Calculated properties

crystal, case, method, remark, favored charge state at EF = EV of orthorhombic HfO₂ [e], preferred charge state with EF at the bottom of the conduction band of orthorhombic HfO₂ [e]
missing oxygen atom near the interface of o-HfO₂(100) on a-Al₂O₃, "interface 1 + 0.8 Å into o-HfO₂, 1 aluminum + 2 hafnium neighbours", HSE06 hybrid DFT, one site in one model; shallow levels aren't counted; a charge that is stable in HSE06 wasn't tried in r2SCAN, 2, -2
interstitial oxygen close to the interface of o-HfO₂(100) with amorphous SiO₂, "1.2 Å deep in the amorphous SiO₂ measured from interface #1, number of bonds: 2 to O for charge +2 e, 1 to Hf and 1 to Si for charge -2 e", HISS, one site in one model; shallow levels aren't counted; includes a wider rearrangement of the stack; the defect moves or rebonds away from this site; its depth differs with its charge, 2, -2